DFT (r2SCAN) predicts that an O vacancy near the monoclinic-HfO2(001)/amorphous-SiO2 interface (z = 3.4 Å into a-SiO2 (z = 0 at interface 1), bonding neighbors: 2 Si) (remark: one site in one model; the same calculation in HSE06 missed its lab check) has a thermodynamic transition level ε(+2/0) referenced to the valence band maximum of monoclinic HfO2 of 1.58 eV.